Computed values

We ran r²SCAN on monoclinic Ca₆Si₂O (space group P2₁/c, #14) and found that its electron DOS mass mde is 0.54 m₀, its effective density of states in the conduction band at room temperature is 1e+19 cm^-3, its energy separation between the two lowest conduction bands is 0.00 eV, its hole effective mass is 2.7 m₀, its density of states effective mass of holes is 3.0 m₀ and its 300 K effective density of valence-band states NV is 1.3e+20 cm^-3.